Calculated properties

At the AM05 level, Al(As)⁰ in InAlPAs [Cc, #9] (32-atom cell) (remark: doubtful: the moment doesn't fit the electron count, so bands are partly filled on this k-mesh) shows a total spin moment per cell of 0.946 Bohr magnetons and a maximum local spin moment of 0.073 Bohr magnetons.

According to revPBE+D3(BJ), V(Zn)⁰ in ZnSe [I4̄m2, #119] (under -1% of biaxial strain in the (001) plane, 32-atom cell) (remark: doubtful: the moment doesn't fit the electron count, so bands are partly filled on this k-mesh) has a total spin moment per cell of 0.738 Bohr magnetons and a maximum local spin moment of 0.117 Bohr magnetons.

At the DFT (PBEsol) level, Ba(K) in K₂MnS₂ [Ibam, #72] (12.5% Ba) shows a total spin moment per cell of 19 Bohr magnetons and a maximum local spin moment of 3.916 Bohr magnetons.

At the hybrid DFT (HSE06) level, Bi(Se) (next to 3 W) in WMoSe₂S₂ [P3m1, #156] (1 in 8) (remark: doubtful) shows a total spin moment per cell of 0.500 Bohr magnetons and a maximum local spin moment of 0.092 Bohr magnetons.

At the DFT (PBE) level, V(Cl)⁰ in cubic Ca₃PCl₃ (28-atom cell) (remark: doubtful) shows a total spin moment per cell of 0.999 Bohr magnetons.

At the DFT (PBEsol) level, V(Y)⁰ (site 2 of 3) in Y₃Sc₄InN₈ [Pmmm, #47] (32-atom cell) (remark: doubtful: the moment doesn't fit the electron count, so bands are partly filled on this k-mesh) shows a total spin moment per cell of 0.525 Bohr magnetons and a maximum local spin moment of 0.082 Bohr magnetons.

At the DFT (PBE) level, Bi(Si) (site 1 of 2) in HfZrSi₂O₈ [I4̄m2, #119] (1 in 6) shows a total spin moment per cell of 1 Bohr magnetons and a maximum local spin moment of 0.271 Bohr magnetons.

At the mBJ level, Al(Si) in Mg₂HfSiAs₄ [I4̄, #82] (1 in 4) (remark: doubtful) shows a total spin moment per cell of 0.998 Bohr magnetons.